DFT results

Sr2Al3GaSe8 in Pm, on the lattice of Ba2Al3GaSe8; DFT-PBEsol; theoretical electronic band gap 2.60 eV
MgSnCl6 in P312; DFT-r2SCAN; theoretical electronic band gap 2.41 eV
Ti4Ru2NiAl9 in P4mm, +2% uniaxial strain along [001]; DFT-HSE06; theoretical electronic band gap 0.00 eV
WRh3 in I4/mmm; DFT (LDA); theoretical electronic band gap 0.00 eV
NiAu2Cu5 in Pmmm; SG4; theoretical electronic band gap 0.00 eV
ScInS2 in R3m, at 1 GPa; DFT (LDA) (remark: doubtful: the gap is so narrow that the bands may be crossed or inverted); theoretical electronic band gap 0.09 eV
La2CoO4 in Cmce, no spin; TM; theoretical electronic band gap 0.00 eV
Ti3MoAl2 in P-3m1, +1.5% uniaxial strain along [0001]; DFT-r2SCAN; theoretical electronic band gap 0.00 eV
O1-NiO2 in P-3m1, +3% uniaxial strain along [0001], other dimensions held; DFT (LDA); theoretical electronic band gap 0.91 eV
TiGa2 in Cmmm; LAK; theoretical electronic band gap 0.00 eV
Sc5PAs4 in Immm; DFT-r2SCAN; theoretical electronic band gap 0.00 eV
CaCoIn in Pnma, at 1 GPa; DFT-HSE06; theoretical electronic band gap 0.00 eV